Relaxed structures from a DFT study of a free-standing (001) film of 6 cation layers cut from brookite (Pbca) TiO2; indexed on a 9.2 × 5.4 × 5.1 Å cell, with 1 × (O replaced by 2 Cl) on each face per 50 Å² cell

They can include metastable forms, forms that only their symmetry keeps from distorting, and reference structures, such as a clean host or a free molecule. Many lattices were held, and may come from another functional. Learned potentials proposed many of the starting structures, and made any amorphous part.

A film (4 Cl, 46 O and 24 Ti atoms), relaxed in r2SCAN+rVV10:
74
Lattice="5.4414 0 0 0 9.1668 0 0 0 32.8" pbc="T T F"
Cl 4.283 0.262 6.993
Cl 1.558 2.588 7.682
O 4.575 6.891 9.013
Ti 4.839 8.645 8.966
O 1.146 8.74 9.322
O 3.615 4.467 9.536
Ti 2.121 3.528 9.585
O 0.809 4.579 10.245
O 3.648 0.01 10.304
Ti 4.655 5.689 10.406
Ti 2.064 8.047 10.751
O 2.108 2.466 11.073
O 4.839 2.204 11.2
O 3.21 6.602 11.379
O 0.531 7.101 11.463
Ti 3.463 1.261 11.86
Ti 0.492 3.412 12.023
O 4.633 4.727 12.193
O 1.892 9.112 12.17
O 4.616 0.084 12.904
O 1.922 4.488 12.899
Ti 3.251 5.738 13.134
Ti 0.487 7.947 13.139
O 3.324 2.105 13.629
O 0.593 2.492 13.674
O 4.817 6.707 14.036
O 2.115 7.064 13.999
Ti 2.23 3.354 14.531
Ti 4.911 1.17 14.56
O 3.543 4.666 14.77
O 0.817 9.088 14.778
O 3.536 0.09 15.462
O 0.819 4.496 15.462
Ti 4.921 5.748 15.71
Ti 2.198 7.987 15.671
O 4.838 2.112 16.221
O 2.131 2.47 16.215
O 3.313 6.698 16.583
O 0.605 7.055 16.577
Ti 3.245 1.18 17.128
Ti 0.522 3.419 17.088
O 4.623 4.671 17.336
O 1.907 9.078 17.336
O 4.626 0.079 18.021
O 1.9 4.501 18.028
Ti 0.532 7.997 18.238
Ti 3.213 5.813 18.267
O 3.327 2.103 18.799
O 0.626 2.46 18.762
O 4.85 6.675 19.124
O 2.119 7.062 19.169
Ti 4.956 1.22 19.659
Ti 2.192 3.429 19.664
O 3.52 4.678 19.899
O 0.827 9.083 19.894
O 3.551 0.055 20.629
O 0.81 4.439 20.605
Ti 4.951 5.755 20.775
Ti 1.981 7.906 20.938
O 4.913 2.066 21.336
O 2.234 2.565 21.42
O 0.604 6.963 21.598
O 3.336 6.701 21.725
Ti 3.379 1.12 22.048
Ti 0.789 3.478 22.392
O 1.795 9.157 22.495
O 4.634 4.588 22.552
Ti 3.323 5.639 23.213
O 1.828 4.701 23.262
O 4.297 0.428 23.477
Ti 0.604 0.522 23.833
O 0.869 2.276 23.786
Cl 3.887 6.58 25.116
Cl 1.16 8.907 25.807
